Computed values

An ordered monolayer of the thiol C18H38S (R-SH → RS* + ½ H2, R = octadecyl) on clean β-Mo₂N-structure W₂N(001), tetragonal phase (3.64 molecules per nm², 2 per cell) was studied in r2SCAN+rVV10 on rev-vdW-DF2 geometries (remark: not checked against measurements), where its Φ_bare equals 3.92 eV.

Within rev-vdW-DF2, an ordered monolayer of the sulfonic acid C12H26O3S (R-SO3H → RSO3* + ½ H2, R = dodecyl) on (111) face of bare platinum (4.28 molecules per nm², 2 per cell) (remark: not checked against measurements) is found to have a Φ_bare of 5.99 eV.